| compound | space group | case | method | result | measured |
|---|---|---|---|---|---|
| ScPd5Si | P4/mmm | - | HISS | density of states within about 0.2 eV of the Fermi level 0.139 states/eV per atom | - |
| fcc copper | - | [001]–[110] shear strain: +5.4% | vdW-DF2 | density of states within about 0.2 eV of the Fermi level 0.294 states/eV per atom; mean Fermi velocity 11.59 10⁵ m/s; Drude plasma energy (mean over directions) 9.022 eV; resistivity times mean free path, ρλ (mean over directions) 7.096 10⁻¹⁶ Ω m²; shear stress 3.828 GPa | unstrained Cu (Fm-3m): plasma energy = 8.9 eV |
| CuAuO₂ | R-3m | - | PBEsol | density of states within about 0.2 eV of the Fermi level 0.472 states/eV per atom; mean Fermi velocity 3.422 10⁵ m/s | - |
| MgScTiCSn | Pmmm | [010] axis strained uniaxially by +0.75% | LDA | density of states within about 0.2 eV of the Fermi level 0.580 states/eV per atom; energy relative to the unstrained cell 0.554 meV/atom; uniaxial stress, positive in tension 1.361 GPa | - |
| Mg₂ZnSi | Amm2 | - | HSE06 | density of states within about 0.2 eV of the Fermi level 0.244 states/eV per atom; mean Fermi velocity 9.595 10⁵ m/s | - |
| WNb | Fd-3m | using the TaNb cell parameters | LDA (VWN) | density of states within about 0.2 eV of the Fermi level 0.784 states/eV per atom; mean Fermi velocity 6.272 10⁵ m/s | - |
| Ta₂VN₃ | Cm | using the Ta₂NbN₃ cell parameters | r2SCAN | density of states within about 0.2 eV of the Fermi level 0.063 states/eV per atom | - |
| TiTa | Imma | - | LAK | density of states within about 0.2 eV of the Fermi level 1.766 states/eV per atom; mean Fermi velocity 2.879 10⁵ m/s | - |
| Mo₄Rh₃Pt | Cmm2 | - | HSE06 | density of states within about 0.2 eV of the Fermi level 0.449 states/eV per atom | - |
| CuPdIn | C2/m | - | r2SCAN | density of states within about 0.2 eV of the Fermi level 0.367 states/eV per atom; Drude plasma energy (mean over directions) 7.540 eV; resistivity times mean free path, ρλ (mean over directions) 8.578 10⁻¹⁶ Ω m² | - |
| MgIr₂ZnGa₂ | P-3m1 | - | PBEsol | density of states within about 0.2 eV of the Fermi level 0.363 states/eV per atom; Drude plasma energy (mean over directions) 5.741 eV; Drude plasma energy (in the basal plane) 6.311 eV; Drude plasma energy (along c) 4.384 eV; resistivity times mean free path, ρλ (mean over directions) 11.04 10⁻¹⁶ Ω m²; resistivity times mean free path, ρλ (in the basal plane) 9.346 10⁻¹⁶ Ω m² | - |
| Ba₂NiLi | R3m | - | r2SCAN | density of states within about 0.2 eV of the Fermi level 0.994 states/eV per atom; mean Fermi velocity 2.657 10⁵ m/s | - |